Calculated properties

Task: estimate the r2SCAN+SOC result for a (101)-oriented Cu4Ag surface (P4/mmm) (d_slab = 10.6 Å) (remark: doubtful: it includes the strain energy of another functional's geometry).
Answer: surface energy γ 1.56 J/m²